Computed values

With r2SCAN+SOC, we obtain for BiSbGeO5 in Cm, no. 8 (+0.8% [001] uniaxial strain) an energy relative to the unstrained cell of 0.341 meV/atom and a uniaxial stress, positive in tension of 0.900 GPa.
Calculations on Hf3Sc5In in Imm2, no. 44 with r2SCAN yield a density of states within about 0.4 eV of the Fermi level of 1.326 states/eV per atom, a highest zone-centre vibration of the computed cell of 209.3 cm⁻¹ and an energy of mixing from Sc8In and Hf8In in the I4/mmm structure of 54.45 meV/atom.
With MACE-MPA-0 (machine-learned potential), we obtain for Sc2LaBiO6 in Cc, no. 9 a formation energy of -3.08 eV/atom.
Calculations on Ti4SnC2Se in P-6m2, no. 187 with TPSS yield a formation energy of -1.01 eV/atom.
Calculations on AgInSe2 in R-3m, no. 166 (-1.5% [1-100] uniaxial strain) with PBEsol yield a lowest optical phonon at the zone centre (negative if imaginary) of 49.70 cm⁻¹.
With PBEsol, we obtain for Bi2ScAlO6 in R3, no. 146 (-0.75% isotropic strain within the (0001) plane) a lowest optical phonon at the zone centre (negative if imaginary) of 81.28 cm⁻¹, a mean electronic relative permittivity of 6.258, a long-wavelength refractive index (mean over directions) of 2.502 and a birefringence (extraordinary less ordinary index) of -0.070.
Calculations on Ba4CuAuO4Cl2 in C2/m, no. 12 with SevenNet-0 (machine-learned potential) yield a volume of 26.2 Å³/atom.
Calculations on Ga4BP4Sb in R3m, no. 160 (external pressure of 9 GPa) with PBEsol (remark: without LO-TO splitting) yield a highest zone-center phonon of 578 cm-1.
Calculations on In3AlN2P2 in Amm2, no. 38 with r2SCAN+rVV10+SOC yield a formation energy of -0.25 eV/atom.
With HSE06, we obtain for MgBePb2P4 in I-4, no. 82 a calculated smallest direct gap of 0.911 eV.
Calculations on MgRh5 in R32 (at 3 GPa) with r2SCAN yield a change in volume of -1.296 %.
Calculations on GaAlPSb in Pmm2 with PET-MAD-S 1.6 (machine-learned potential) yield a formation energy of -0.36 eV/atom.
With PET-MAD-S 1.6 (machine-learned potential), we obtain for antiperovskite Sc3InN (-3% [111] uniaxial strain) an energy relative to the unstrained cell of 9.427 meV/atom and a uniaxial stress, positive in tension of -5.799 GPa.
Calculations on Pt in Cmcm, no. 63 with r2SCAN yield a density of states within about 0.2 eV of the Fermi level of 1.534 states/eV per atom, a mean Fermi velocity of 4.461 10⁵ m/s and an energy relative to the fcc structure of 58.88 meV/atom.
With MACE-MPA-0 (machine-learned potential), we obtain for Y3SbSe2 in Immm (on the lattice of Y3SbTe2) a lowest optical phonon at the zone centre (negative if imaginary) of 40.66 cm⁻¹.
With DD-RSH-CAM, we obtain for ZnPbTe2 in P-4m2, no. 115 a calculated band gap of 0.84 eV.